ilmenite CdSnO3 in R-3, substitutional Rh impurity at the Sn site, 1 in 8 by PET-OMat-S (machine-learned potential) → substitution energy 3.2 eV
orthorhombic LaInO3 in Pnma, substitutional Y impurity at the La site, 1 in 8 by AM05 (remark: doubtful: it includes the strain energy of another functional's geometry) → substitution energy 0.0 eV
Pb4S2SeTe in R-3m, Ga substituting for Pb (next to 3 S and 3 Se), 1 in 16 by r²SCAN → substitution energy 1.2 eV
trigonal AuIn2 in P31m, substitutional Ag impurity at the Au site (site 1 of 2), 1 in 9 by PET-OMat-S (machine-learned potential) → substitution energy 0.6 eV
triclinic BaZnP2O7 in P-1, substitutional Ga impurity at the Zn site, 1 in 4 by WC (remark: doubtful: it includes the strain energy of another functional's geometry) → substitution energy 1.5 eV
monoclinic AgBi2O3F in P21/m, substitutional Pb impurity at the Ag site, 1 in 4 by GGA-PBEsol → substitution energy -0.1 eV
chalcopyrite ZnSnAs2 in I-42d, Pd substituting for Zn, 1 in 8 by r²SCAN (remark: doubtful) → substitution energy 1.1 eV
monoclinic AgCdInSe3 in Cm, substitutional Na impurity at the Cd site, 1 in 6 by PET-OMat-S+D3(BJ) (machine-learned potential) → substitution energy -0.3 eV